Calculations on orthorhombic Fe3Ir13 [#38] with DFT-r2SCAN yield a formation enthalpy of -0.06 eV per atom.